Calculated properties

crystal & symmetry & system & functional & result \\
\hline
ordered CdS$_{0.2}$Te$_{0.8}$ & Cm, no. 8 & Al$_{\mathrm{Cd}}$ (site 4 of 5), 1 in 15 & PET-OMat-S (machine-learned potential) & ΔE$_{sub}$ 0.3 eV \\
L10 NiFe & P4/mmm & (110) surface, 3.6 Å film & GGA-PBE & electronic density of states near the Fermi level (within about 0.2 eV) 1.030 states/eV per atom; spin polarization near E$_F$ -69.44 %; maximum local spin moment 2.905 Bohr magnetons \\